When a (11-20) slab of ordered ScTe0.5Se0.5 in P6_3/mmc (9.7 Å film) is calculated with r²SCAN, the computed band gap is 0.00 eV.